First-principles data

| crystal | system | functional | remark | ⁶⁷Zn quadrupolar coupling constant C_Q [MHz] |
|---|---|---|---|---|
| low-density amorphous InGaZnO₄ (5.53 g/cm³) | Zn atom (bonded to 4 O and 1 H; to 3 O without the defect; 1.76 Å from the defect) at an O vacancy holding one H (charge +1; as H on metal; the missing O was bonded to 1 Ga and 2 Zn; nearest metals Zn at 2.1 Å, Ga at 2.2 Å, Zn at 2.5 Å, Zn at 3.3 Å and Ga at 3.8 Å) | LAK on r²SCAN geometries | such values missed their lab check; a learned potential made the glass; includes a lasting rearrangement of the glass | 29.1 |